Compound & Case & Functional & Remark & Result \\
\hline
In_P near the Al$_{2}$O$_{3}$/In-terminated InP(001) interface & 7.8 Å into the InP from interface 2, the lower cation-terminated (001) face of InP against Al2O3, at a site bonded to 4 In & HSE06 hybrid DFT & one site in one model; this method missed its lab check & vertical level above valence band of InP (charge +1 to 0) 0.89 eV; relaxation energy after the vertical transition (charge +1 to 0) 0.30 eV; vertical level above valence band of InP (charge 0 to +1) 0.31 eV; relaxation energy after the vertical transition (charge 0 to +1) 0.28 eV; mass-weighted displacement ΔQ between the charge states (+1/0) 3.7 amu^½ Å \\
a P vacancy near the interface of HfO2 on In-terminated InP(001) & 2.0 Å into the InP from interface 2, the lower cation-terminated (001) face of InP against HfO2, at a site bonded to 4 In & HSE06 hybrid DFT & one site in one model; one charge is only metastable; includes a wider rearrangement of the stack; this method missed its lab check; includes rebonding & vertical level above valence band of InP (charge -2 to -1) 1.37 eV; relaxation energy after the vertical transition (charge -2 to -1) 0.45 eV; mass-weighted displacement ΔQ between the charge states (-1/-2) 17.1 amu^½ Å \\